crystal, space group, case, theory, result
K2PtBr4, P4/mmm, "Te substituting for Br, 1 in 16", DFT-HSE06, lattice constant a 7.564 Å; lattice constant c 4.399 Å; mean distance from the doped site to its nearest neighbour 2.520 Å; change in volume per atom 1.774 %
mcbirneyite (Cu3V2O8), -, -, DFT (LDA), density of states within about 0.4 eV of the Fermi level 0.496 states/eV per atom; largest spin moment on one atom 0.013 μB